DFT results

Compound, Space group, System, Theory, Surface energy of the lowest termination of (100) where Cs is richest [J/m²]
CsMo3Te3, "P63/m, No. 176", "face: (1 0 0), rich: Cs", r²SCAN+rVV10, 0.27